crystal & symmetry & theory & result \\
\hline
Sc5MoN6 & C2/m & PET-OMat-S (machine-learned potential) & G$_H$ 159.4 GPa; Young's modulus (Voigt–Reuss–Hill average) 381.7 GPa; Poisson's ratio (Hill) 0.198; speed of sound (longitudinal, polycrystalline) 9.150 km s⁻¹; polycrystalline shear wave velocity 5.617 km s⁻¹; Debye temperature (elastic) 827.7 K \\
V$_8$Ni & I4/mmm, no. 139 & MACE-MPA-0 (machine-learned potential) & G$_H$ 49.48 GPa; Young's modulus (Voigt–Reuss–Hill average) 136.8 GPa; single-crystal elastic constant C11 269.1 GPa; single-crystal elastic constant C12 152.8 GPa; single-crystal elastic constant C13 154.6 GPa; single-crystal elastic constant C33 275.2 GPa \\
Ba$_2$H$_2$BrCl$_3$ & Pm, no. 6 & GGA-PBEsol & G$_H$ 11.55 GPa; Young's modulus (Voigt–Reuss–Hill average) 30.96 GPa; maximum phonon frequency at Γ (simulation cell) 4119 1/cm; mixing energy relative to BaHBr$_2$ and BaHCl$_2$ in the P2/m structure 7.181 meV per atom; Poisson's ratio (Hill) 0.340; speed of sound (longitudinal, polycrystalline) 3.507 km s⁻¹ \\
Pt$_2$Pd$_7$ & P$\bar{6}$2m, no. 189 & PET-OMAD-S (machine-learned potential) & G$_H$ 45.24 GPa; Young's modulus (Voigt–Reuss–Hill average) 126.6 GPa; single-crystal elastic constant C11 287.2 GPa; single-crystal elastic constant C12 198.2 GPa; single-crystal elastic constant C13 139.7 GPa; single-crystal elastic constant C33 357.2 GPa \\
GaTeSiAs & P3m1, no. 156 & rev-vdW-DF2 & G$_H$ 18.55 GPa; Young's modulus (Voigt–Reuss–Hill average) 45.76 GPa; single-crystal elastic constant C11 99.53 GPa; single-crystal elastic constant C12 22.58 GPa; single-crystal elastic constant C13 16.61 GPa \\
Fe$_5$Ni$_3$Ir$_3$Ga & C2, no. 5 & PET-OMat-S (machine-learned potential) & G$_H$ 101.7 GPa; Young's modulus (Voigt–Reuss–Hill average) 239.0 GPa; maximum phonon frequency at Γ (simulation cell) 282.2 1/cm; mixing energy relative to Fe$_5$Ni$_6$Ga and Fe$_5$Ir$_6$Ga in the C2/m structure 4.635 meV per atom; Poisson's ratio (Hill) 0.175; speed of sound (longitudinal, polycrystalline) 4.481 km s⁻¹ \\
Ca$_4$FeMn$_2$C$_5$ & C2/m, no. 12 & PET-OMat-S (machine-learned potential) & G$_H$ 32.45 GPa; Young's modulus (Voigt–Reuss–Hill average) 83.96 GPa; maximum phonon frequency at Γ (simulation cell) 1544 1/cm; Poisson's ratio (Hill) 0.294; speed of sound (longitudinal, polycrystalline) 5.851 km s⁻¹; polycrystalline shear wave velocity 3.162 km s⁻¹ \\
TaMo3 & Immm & PET-OMAD-S (machine-learned potential) & G$_H$ 84.41 GPa; Young's modulus (Voigt–Reuss–Hill average) 226.8 GPa; Poisson's ratio (Hill) 0.344; speed of sound (longitudinal, polycrystalline) 5.364 km s⁻¹; polycrystalline shear wave velocity 2.618 km s⁻¹; Debye temperature (elastic) 348.9 K \\